First-principles data

Q: What does TM give for monoclinic IrCo2MoTi2Si3 [Pm, #6] (remark: doubtful: it includes the strain energy of another functional's geometry)?
A: The ΔH_mix relative to Ti2MoCo3Si3 (Amm2) and Ti2MoIr3Si3 (Amm2) is -0.633 meV atom⁻¹.

Q: What does PBEsol give for a neutral Pd vacancy in Co3Pd [P4/mmm] (32-atom cell)?
A: The density of states within about 0.4 eV of the Fermi energy is 1.150 states/eV per atom, the degree of spin polarisation around EF is -69.12 %, the net spin magnetisation per cell is 43.7 Bohr magnetons and the largest local magnetic moment (spin contribution) is 1.829 Bohr magnetons.

Task: estimate the HSE06 result for the (110) surface plane of orthorhombic NbK3Se2Te2 [Fmm2, #42] (8.1 Å thick film).
Answer: calculated band gap 2.31 eV

Q: What does r²SCAN give for the Ta_Ti defect in rhombohedral Ti-V-Mo compound Ti2VMo2 [R-3m, #166] (substitution level 1/14)?
A: The energy of substitution is 0.04 eV.

Task: estimate the LDA result for the (110) surface of Zr2TaFe [P4mm] (8.8 Å film).
Answer: net spin moment 0.08 μ_B/atom

Task: estimate the r²SCAN result for the (100) surface plane of orthorhombic scandium rhodium silicide (ScRhSi3) [Cmmm, #65] (5.9 Å thick film).
Answer: electron work function 4.64 eV

Q: What does HSE06 give for the neutral V_Se defect (site 1 of 2) in monoclinic Sc6SiAs2Se3 [C2/m, #12] (36-atom supercell)?
A: The density of states within about 0.4 eV of the Fermi energy is 0.284 states/eV per atom.

Q: What does r²SCAN give for the Mn_Fe defect (4-fold site) in monoclinic copper iron nickel oxide (CuFe4NiO8) [C2/m, #12] (Mn doping level: 25%) (remark: doubtful)?
A: The b lattice parameter is 5.960 angstrom, the mean dopant–neighbour distance over the 4 closest atoms is 1.946 angstrom and the ΔV_atom/V_atom is 0.018 %.

Q: What does MS-PBEl give for the Ag_Cr defect in cubic Cr-Ir compound CrIr3 [Pm-3m, #221] (substitution level 1/8) (remark: doubtful: it includes the strain energy of another functional's geometry)?
A: The energy of substitution is 2.87 eV.

Task: estimate the HSE06 result for Li substituting for Ag in delafossite AgInO2 [R-3m] (1 in 7).
Answer: energy of substitution -2.28 eV

Task: estimate the TM result for the neutral V_As defect in orthorhombic Sc5Si2As [Fmmm, #69] (32-atom supercell).
Answer: density of states within about 0.4 eV of the Fermi energy 1.087 states/eV per atom

Task: estimate the r²SCAN result for the Si_P defect in tetragonal ordered AlP0.25As0.75 [P-4m2, #115] (substitution level 1/4).
Answer: calculated max. energy gap near EF 1.404 eV and calculated energy gap between occupied and unoccupied states 0.000 eV